Simulation summary

gaseous Al(allyl)Me2, name: (allyl)dimethylaluminium by G0W0@ωB97X-D3(BJ)//ωB97X-D3(BJ) (remark: not checked against measurements) → binding energy of occupied level 2 (counted from the highest, with levels of like energy grouped) 10.0 eV, binding energy of occupied level 3 (counted from the highest, with levels of like energy grouped) 10.9 eV, binding energy of occupied level 4 (counted from the highest, with levels of like energy grouped) 12.8 eV, binding energy of occupied level 5 (counted from the highest, with levels of like energy grouped) 13.4 eV, binding energy of occupied level 6 (counted from the highest, with levels of like energy grouped) 13.8 eV, binding energy of occupied level 7 (counted from the highest, with levels of like energy grouped) 14.9 eV
gaseous SnH2(C2H4), name: (ethylene)dihydridotin by G0W0@ωB97X-D3(BJ)//ωB97X-D3(BJ) (remark: not checked against measurements) → binding energy of occupied level 2 (counted from the highest, with levels of like energy grouped) 10.4 eV, binding energy of occupied level 3 (counted from the highest, with levels of like energy grouped) 11.3 eV, binding energy of occupied level 4 (counted from the highest, with levels of like energy grouped) 13.9 eV, binding energy of occupied level 5 (counted from the highest, with levels of like energy grouped) 15.3 eV, binding energy of occupied level 6 (counted from the highest, with levels of like energy grouped) 15.6 eV, binding energy of occupied level 7 (counted from the highest, with levels of like energy grouped) 17.1 eV
gaseous TeHPh, name: hydrido(phenyl)tellurium by G0W0@ωB97X-D3(BJ)//ωB97X-D3(BJ) (remark: not checked against measurements) → binding energy of occupied level 2 (counted from the highest, with levels of like energy grouped) 9.4 eV, binding energy of occupied level 3 (counted from the highest, with levels of like energy grouped) 10.8 eV, binding energy of occupied level 4 (counted from the highest, with levels of like energy grouped) 12.1 eV, binding energy of occupied level 5 (counted from the highest, with levels of like energy grouped) 12.5 eV, binding energy of occupied level 6 (counted from the highest, with levels of like energy grouped) 13.0 eV, binding energy of occupied level 7 (counted from the highest, with levels of like energy grouped) 13.8 eV
gaseous CaBr2, name: calcium dibromide by G0W0@ωB97X-D3(BJ)//ωB97X-D3(BJ) (remark: not checked against measurements) → binding energy of occupied level 2 (counted from the highest, with levels of like energy grouped) 10.7 eV, binding energy of occupied level 3 (counted from the highest, with levels of like energy grouped) 11.5 eV, binding energy of occupied level 4 (counted from the highest, with levels of like energy grouped) 22.6 eV
gaseous InCl2(OSiH3), name: dichloro(siloxo)indium by G0W0@ωB97X-D3(BJ)//ωB97X-D3(BJ) (remark: not checked against measurements) → binding energy of occupied level 2 (counted from the highest, with levels of like energy grouped) 12.2 eV, binding energy of occupied level 3 (counted from the highest, with levels of like energy grouped) 12.5 eV, binding energy of occupied level 4 (counted from the highest, with levels of like energy grouped) 12.9 eV, binding energy of occupied level 5 (counted from the highest, with levels of like energy grouped) 13.7 eV, binding energy of occupied level 6 (counted from the highest, with levels of like energy grouped) 13.9 eV, binding energy of occupied level 7 (counted from the highest, with levels of like energy grouped) 14.0 eV
gaseous TeO2F2, name: difluorodioxotellurium by G0W0@ωB97X-D3(BJ)//ωB97X-D3(BJ) (remark: not checked against measurements) → binding energy of occupied level 2 (counted from the highest, with levels of like energy grouped) 13.7 eV, binding energy of occupied level 3 (counted from the highest, with levels of like energy grouped) 14.8 eV, binding energy of occupied level 4 (counted from the highest, with levels of like energy grouped) 16.6 eV, binding energy of occupied level 5 (counted from the highest, with levels of like energy grouped) 16.7 eV, binding energy of occupied level 6 (counted from the highest, with levels of like energy grouped) 17.1 eV, binding energy of occupied level 7 (counted from the highest, with levels of like energy grouped) 17.8 eV
gaseous ZnHEt, name: ethylhydridozinc by G0W0@ωB97X-D3(BJ)//ωB97X-D3(BJ) (remark: not checked against measurements) → binding energy of occupied level 2 (counted from the highest, with levels of like energy grouped) 11.8 eV, binding energy of occupied level 3 (counted from the highest, with levels of like energy grouped) 12.4 eV, binding energy of occupied level 4 (counted from the highest, with levels of like energy grouped) 12.7 eV, binding energy of occupied level 5 (counted from the highest, with levels of like energy grouped) 14.5 eV, binding energy of occupied level 6 (counted from the highest, with levels of like energy grouped) 15.0 eV, binding energy of occupied level 7 (counted from the highest, with levels of like energy grouped) 16.9 eV
gaseous PbOCl2, name: dichlorooxolead by G0W0@ωB97X-D3(BJ)//ωB97X-D3(BJ) (remark: not checked against measurements) → binding energy of occupied level 2 (counted from the highest, with levels of like energy grouped) 12.2 eV, binding energy of occupied level 3 (counted from the highest, with levels of like energy grouped) 12.3 eV, binding energy of occupied level 4 (counted from the highest, with levels of like energy grouped) 12.6 eV, binding energy of occupied level 5 (counted from the highest, with levels of like energy grouped) 13.1 eV, binding energy of occupied level 6 (counted from the highest, with levels of like energy grouped) 13.2 eV, binding energy of occupied level 7 (counted from the highest, with levels of like energy grouped) 13.7 eV
gaseous GaMe2(NHtBu), name: (tert-butylamido)dimethylgallium by G0W0@ωB97X-D3(BJ)//ωB97X-D3(BJ) (remark: not checked against measurements) → binding energy of occupied level 2 (counted from the highest, with levels of like energy grouped) 9.8 eV, binding energy of occupied level 3 (counted from the highest, with levels of like energy grouped) 10.7 eV, binding energy of occupied level 4 (counted from the highest, with levels of like energy grouped) 11.9 eV, binding energy of occupied level 5 (counted from the highest, with levels of like energy grouped) 13.0 eV, binding energy of occupied level 6 (counted from the highest, with levels of like energy grouped) 13.0 eV, binding energy of occupied level 7 (counted from the highest, with levels of like energy grouped) 13.3 eV
gaseous Al(OH)(Me-amd)2, name: bis(N,N'-dimethylacetamidinato)(hydroxo)aluminium by G0W0@ωB97X-D3(BJ)//ωB97X-D3(BJ) (remark: not checked against measurements) → binding energy of occupied level 2 (counted from the highest, with levels of like energy grouped) 10.0 eV, binding energy of occupied level 3 (counted from the highest, with levels of like energy grouped) 10.2 eV, binding energy of occupied level 4 (counted from the highest, with levels of like energy grouped) 10.6 eV, binding energy of occupied level 5 (counted from the highest, with levels of like energy grouped) 11.2 eV, binding energy of occupied level 6 (counted from the highest, with levels of like energy grouped) 11.8 eV, binding energy of occupied level 7 (counted from the highest, with levels of like energy grouped) 11.9 eV
gaseous AlHMe2, name: hydridodimethylaluminium (DMAH) by G0W0@ωB97X-D3(BJ)//ωB97X-D3(BJ) (remark: not checked against measurements) → binding energy of occupied level 2 (counted from the highest, with levels of like energy grouped) 10.7 eV, binding energy of occupied level 3 (counted from the highest, with levels of like energy grouped) 13.8 eV, binding energy of occupied level 4 (counted from the highest, with levels of like energy grouped) 13.9 eV, binding energy of occupied level 5 (counted from the highest, with levels of like energy grouped) 14.2 eV, binding energy of occupied level 6 (counted from the highest, with levels of like energy grouped) 22.0 eV
gaseous Sn(OH)4, name: tetrahydroxotin by G0W0@ωB97X-D3(BJ)//ωB97X-D3(BJ) (remark: not checked against measurements) → binding energy of occupied level 2 (counted from the highest, with levels of like energy grouped) 12.4 eV, binding energy of occupied level 3 (counted from the highest, with levels of like energy grouped) 13.1 eV, binding energy of occupied level 4 (counted from the highest, with levels of like energy grouped) 13.4 eV, binding energy of occupied level 5 (counted from the highest, with levels of like energy grouped) 14.2 eV, binding energy of occupied level 6 (counted from the highest, with levels of like energy grouped) 17.0 eV, binding energy of occupied level 7 (counted from the highest, with levels of like energy grouped) 18.8 eV